pristine Cu(111), reaction Ru(PhEt)(Et-chd) → Ru(PhEt)* + Et-chd* (Ru(PhEt)(Et-chd) = (1-ethyl-1,4-cyclohexadiene)(ethylbenzene)ruthenium) at a full inhibitor layer of acetylacetone (enol) (bound by Hacac → C5H7O2* + ½ H2; 2.7 per nm²), less one molecule per cell,, in-plane cell area 1.48 nm² by optB88-vdW//r²SCAN+rVV10 (remark: not checked against measurements; a spectator ligand has slipped on or left its metal; the inhibitors move aside, over an unknown barrier) => reaction energy (from the separated reactants to the adsorbed products) -0.11 eV
dimerized (100) face of Si0.5Ge0.5 (2×1 reconstruction, every dimer atom singly H-terminated), reaction Ge-H* + SiH3Cl → Ge-Cl* + SiH4, in-plane cell area 1.22 nm² by r²SCAN+rVV10 (remark: one random arrangement of the alloy) => length of the new Ge-Cl bond in the product 2.19 Å
pristine W(110), H2O adsorbed on a full inhibitor layer of trimethoxy(phenyl)silane (bound by SiPh(OMe)3 → SiC9H13O3* + ½ H2; 1.3 per nm²), in-plane cell area 1.48 nm² by transition-state theory on r²SCAN+rVV10 (remark: this method missed its lab check on layers' densities and losses; includes a rearrangement of the surface; some of the layer's molecules broke further as it was packed) => Arrhenius activation energy of molecular desorption (250 °C) 0.81 eV, log10 of the prefactor of molecular desorption in s⁻¹ (250 °C) 16.3, log10 of the rate constant of molecular desorption in s⁻¹ (150 °C) 6.6, log10 of the rate constant of molecular desorption in s⁻¹ (250 °C) 8.5, log10 of the rate constant of molecular desorption in s⁻¹ (350 °C) 9.7, log10 of the rate constant of molecular desorption in s⁻¹ (450 °C) 10.6
pristine Ru(0001), reaction Ru(EtCp)2 → C14H17Ru* + H* (by C-H scission; Ru(EtCp)2 = bis(ethylcyclopentadienyl)ruthenium) at a full inhibitor layer of benzoic acid (bound by PhCOOH → C7H5O2* + ½ H2; 1.9 per nm²), in-plane cell area 1.57 nm² by optB88-vdW//r²SCAN+rVV10 (remark: not checked against measurements; the inhibitors move aside, over an unknown barrier) => transition-state energy (relative to the separated reactants) 0.75 eV, activation barrier (from the adsorbed state) 1.87 eV, shift of the transition-state energy by the inhibitor (inhibited less uninhibited surface, each at its best site) 2.42 eV, reaction energy (from the separated reactants to the adsorbed products) 0.51 eV
Cu2O(100) with 5.6 bridging OH per 100 Å² (model for the native oxide on copper), reaction O-H* + MoO2(acac)2 → O-MoO(OH)(acac)2* (MoO2(acac)2 = bis(acetylacetonato)dioxomolybdenum), in-plane cell area 1.43 nm² by HSE06-D3(BJ)//r²SCAN+rVV10 (remark: r2SCAN+rVV10 missed its lab check on barriers; a higher saddle may lie on the way; an unconfirmed saddle; crowded by its periodic images; its electronic state is in doubt) => activation barrier (from the adsorbed state) 1.35 eV
a-HfO2 with 6.7 F/nm², HfCl4 adsorbed on a full inhibitor layer of aniline (bound by aniline → aniline*; 3.3 per nm²), supercell area 1.19 nm², p_gas = 10 Pa by transition-state theory on optB88-vdW//r²SCAN+rVV10 (remark: not checked against measurements; one patch of a glass that a learned potential made; the slab has a lower form; with estimated vibrations) => log10 of the equilibrium fractional coverage by the intact molecule, ignoring reactions (250 °C) -6.8
amorphous WO3 with 4.1 OH per nm² (a model of tungsten's native oxide), carrying the product of O-H* + Mo(cht)(CO)3 → O-Mo(CO)3(cht·H)*, H2 adsorbed, supercell area 1.46 nm², p_gas = 10 Pa by transition-state theory on r²SCAN+rVV10 (remark: not checked against measurements; one patch of a glass that a learned potential made; the precursor's own reaction is doubtful) => log10 of the equilibrium fractional coverage by the intact molecule, ignoring reactions (250 °C) -7.1
TiN (100), bare, reaction MoCl5 → MoCl4* + Cl* at a full inhibitor layer of benzenethiol (bound by PhSH → C6H5S* + ½ H2; 2.8 per nm²), in-plane cell area 1.78 nm² by r²SCAN+rVV10 (remark: the inhibitors move aside, over an unknown barrier) => reacting Mo-Cl distance at the transition state 3.88 Å, reacting Cl-Ti distance at the transition state 2.39 Å
amorphous Al2O3 with an OH density of 7.2 per nm², holding the product of O-H* + MoO2Br2 → O-MoO2Br* + HBr, reaction MoO2Br* + H2 → MoHOBr(OH)*, supercell area 1.11 nm², p_gas = 10 Pa by transition-state theory on r²SCAN+rVV10 (remark: not checked against measurements; one patch of a glass that a learned potential made; the product can fall back, so it assumes a further step that takes 1 s; the slab has a lower form; with estimated vibrations) => log10 of the net rate per site in s⁻¹, ignoring competing reactions (150 °C) -16.9, log10 of the net rate per site in s⁻¹, ignoring competing reactions (250 °C) -15.6, log10 of the net rate per site in s⁻¹, ignoring competing reactions (350 °C) -14.9, log10 of the net rate per site in s⁻¹, ignoring competing reactions (450 °C) -14.4
amorphous TiO2 with 4.1×10¹⁴ OH/cm², reaction O-H* + Ru(EtCp)(dmpd) → O-Ru(EtCp)* + Hdmpd (Ru(EtCp)(dmpd) = (2,4-dimethylpentadienyl)(ethylcyclopentadienyl)ruthenium), in-plane cell area 1.46 nm² by optB88-vdW//r²SCAN+rVV10 (remark: not checked against measurements; one patch of a glass that a learned potential made) => reaction energy (from the separated reactants to the separated products, with the surface annealed) -0.01 eV
amorphous Ta2O5 with 4.7 OH per nm², carrying the product of O-H* + Ru(EtCp)(NC4H4) → O-Ru(EtCp)* + pyrrole, H2 adsorbed, 1.27 nm² cell by optB88-vdW//r²SCAN+rVV10 (remark: not checked against measurements; one patch of a glass that a learned potential made; the slab has a lower form) => molecular adsorption energy (negative if bound) -0.30 eV
NiAl (110), bare, reaction Hf(MeCp)2Me(OMe) → Hf(MeCp)2Me* + OMe* (Hf(MeCp)2Me(OMe) = methoxo(methyl)bis(methylcyclopentadienyl)hafnium), in-plane cell area 0.92 nm² by r²SCAN+rVV10 (remark: crowded by its periodic images) => Hf-O distance at the transition state (a bond that the reaction breaks) 3.97 Å, lower bound on the transition state's imaginary frequency 64 cm-1
amorphous MoO3 with 4.1 OH/nm² (model of the native oxide on Mo), reaction O-H* + Hf(NMe2)4 → O-Hf(NMe2)3* + HNMe2 (Hf(NMe2)4 = tetrakis(dimethylamido)hafnium) at a full inhibitor layer of 3-hexyne (bound by hexyne + H* → C6H11*; 2.7 per nm²), less one molecule per cell,, in-plane cell area 1.46 nm² by rev-vdW-DF2//r²SCAN+rVV10 (remark: not checked against measurements; a surface atom is drawn up, over an unknown barrier; from a constrained structure, not a true saddle; one patch of a glass that a learned potential made) => transition-state energy (relative to the separated reactants) -1.09 eV
pristine Mo(110), reaction AlCl3 → AlCl2* + Cl* at a full inhibitor layer of butanethiol (bound by BuSH → C4H9S* + ½ H2; 5.9 per nm²), less one molecule per cell,, in-plane cell area 1.54 nm² by r²SCAN+rVV10 => reacting Al-Cl distance at the transition state 2.63 Å, reacting Al-Mo distance at the transition state 2.72 Å, reacting Cl-Mo distance at the transition state 2.67 Å
amorphous SiO2 with 4.1×10¹⁴ OH/cm², MoCl5 adsorbed on a full inhibitor layer of octylphosphonic acid (bound by OctPO3H2 + OH* → PC8H18O3* + H2O; 4.1 per nm²), supercell area 1.45 nm², p_gas = 10 Pa by transition-state theory on optB88-vdW//r²SCAN+rVV10 (remark: not checked against measurements; one patch of a glass that a learned potential made; the slab has a lower form; with estimated vibrations) => log10 of the equilibrium fractional coverage by the intact molecule, ignoring reactions (400 °C) -8.0
wurtzite CoO(0001) with 5.7 bridging OH per nm² (a model of native cobalt oxide), bis(ethylcyclopentadienyl)ruthenium adsorbed on a full inhibitor layer of (dimethylamino)trimethylsilane (bound by SiMe3(NMe2) + H* → SiC3H9* + C2H7N; 2.8 per nm²), in-plane cell area 1.40 nm² by optB88-vdW//r²SCAN+rVV10 (remark: not checked against measurements; this method nearly closes the oxide's gap) => molecular adsorption energy (negative if bound) -0.81 eV
amorphous Si3N4 with 4.3×10¹⁴ cm⁻² NH2 and 4.3×10¹⁴ cm⁻² NH, reaction Ru(tmm)(CO)3 → Ru(tmm)(CO)2* + CO (Ru(tmm)(CO)3 = tricarbonyl(trimethylenemethane)ruthenium) at a full inhibitor layer of pinacolborane (bound by HBpin + H* → BC6H12O2* + H2; 1.7 per nm²), supercell area 1.16 nm², p_gas = 10 Pa by transition-state theory on rev-vdW-DF2//r²SCAN+rVV10 (remark: not checked against measurements; from a constrained structure, not a true saddle; its edge-sharing tetrahedra may be unusually reactive; one patch of a glass that a learned potential made; the constraint may raise the top; the slab has a lower form; with estimated vibrations) => log10 of the rate constant of the reaction from the adsorbed state in s⁻¹ (250 °C) -16.6
bare Pt(111), MoCl5 adsorbed on a full inhibitor layer of butanal (bound by butanal → C4H7O* + ½ H2; 5.4 per nm²), less one molecule per cell,, 1.67 nm² cell by r²SCAN+rVV10 (remark: it binds more strongly between the inhibitors; the adsorbed precursor is ionized, so this holds only at about one per cell; the reference layer relaxed to a lower form) => shortest distance from the molecule's Cl to an inhibitor's H 2.64 Å, height of the precursor's Mo above the undisturbed layer's top heavy atom 1.4 Å, net Bader charge of the adsorbed molecule -0.62 e
bare TaN(100), cubic phase, distorted, MoCl5 adsorbed on a full inhibitor layer of butylphosphonic acid (bound by BuPO3H2 → PC4H10O3* + ½ H2; 5.2 per nm²), in-plane cell area 1.54 nm² by transition-state theory on r²SCAN+rVV10 (remark: not checked against measurements; each molecule is taken to wait as the bound ion; its electronic state is in doubt; the adsorbed precursor is ionized, so this holds only at about one per cell; the ideal slab's distortion is peculiar to this cell; with estimated vibrations) => Arrhenius activation energy of molecular desorption (400 °C) 2.05 eV, log10 of the prefactor of molecular desorption in s⁻¹ (400 °C) 16.8, log10 of the rate constant of molecular desorption in s⁻¹ (250 °C) -3.0, log10 of the rate constant of molecular desorption in s⁻¹ (400 °C) 1.5, log10 of the rate constant of molecular desorption in s⁻¹ (550 °C) 4.3
pristine C54-TiSi2(001), reaction MoCl5 → MoCl4* + Cl* at a full inhibitor layer of ethanol (bound by EtOH → C2H5O* + H*; 5.1 per nm²), less one molecule per cell,, supercell area 1.57 nm², p_gas = 10 Pa by transition-state theory on r²SCAN+rVV10 (remark: not checked against measurements; from a constrained structure, not a true saddle; the inhibitors move aside, over an unknown barrier; the slab has a lower form; the top may be a constrained point on the way into the layer; with estimated vibrations) => Arrhenius activation energy of the reaction from the adsorbed state (400 °C) 1.40 eV, log10 of the prefactor of the reaction from the adsorbed state in s⁻¹ (400 °C) 13.6, log10 of the rate constant of the reaction from the adsorbed state in s⁻¹ (400 °C) 3.1, log10 of the reverse rate constant in s⁻¹ (400 °C) -1.7, log10 of the reaction probability per collision (400 °C) 0.0
AlN(0001), with NH2 on three in four of the top Al atoms and NH3 on the rest, carrying the product of N-H* + Ru(acac)3 → N-Ru(acac)2* + Hacac, reaction Ru(acac)2* + H2 → RuH(acac)* + Hacac, in-plane cell area 1.00 nm² by rev-vdW-DF2//r²SCAN+rVV10 (remark: not checked against measurements; the gaseous product is hardly bound there; the polar slab has an unscreened field; the precursor's own reaction is doubtful) => reaction energy (from the separated reactants to the adsorbed products) 0.92 eV
pristine Co(0001), reaction [C4H7O]* + MoCl5 → Cl* + [C4H7O]MoCl4* at a full inhibitor layer of butanal (bound by butanal → C4H7O* + ½ H2; 6.1 per nm²), less one molecule per cell,, in-plane cell area 1.47 nm² by optB88-vdW//r²SCAN+rVV10 (remark: not checked against measurements; the reference layer relaxed to a lower form; the top may be a constrained point on the way into the layer) => transition-state energy (relative to the separated reactants) -0.24 eV
Ru(0001) surface covered by disordered RuO2 with 3.8 OH/nm² (Ru native-oxide model), reaction C2H3O2* + H2 → AcOH + H* at a full inhibitor layer of acetic acid (bound by AcOH + OH* → C2H3O2* + H2O; 3.8 per nm²), in-plane cell area 1.57 nm² by optB88-vdW//r²SCAN+rVV10 (remark: r2SCAN+rVV10 missed its lab check on layers' densities and losses; its electronic state is in doubt; one patch of a glass that a learned potential made) => activation barrier (from the adsorbed state) 0.83 eV, transition-state energy (relative to the separated reactants) 0.71 eV, reaction energy (from the separated reactants to the adsorbed products) 0.69 eV, reaction energy (from the separated reactants to the separated products) 1.35 eV, desorption energy of the gaseous product 0.65 eV
pristine Ta(110), reaction HfCl4 → HfCl3* + Cl* at a full inhibitor layer of aniline (bound by aniline → C6H6N* + ½ H2; 2.4 per nm²), in-plane cell area 1.23 nm² by r²SCAN+rVV10 (remark: not checked against measurements; an unconfirmed saddle) => transition-state energy (relative to the separated reactants) -0.38 eV, activation barrier (from the adsorbed state) 0.62 eV, shift of the transition-state energy by the inhibitor (inhibited less uninhibited surface, each at its best site) 3.05 eV
bare Ir(111), MoO2Cl2 adsorbed on a full inhibitor layer of aniline (bound by aniline → aniline*; 1.3 per nm²), less one molecule per cell,, 1.59 nm² cell, gas at 10 Pa by transition-state theory on rev-vdW-DF2//r²SCAN+rVV10 (remark: not checked against measurements; a better pose may have been missed; with estimated vibrations) => log10 of the equilibrium fractional coverage by the intact molecule, ignoring reactions (400 °C) 0.0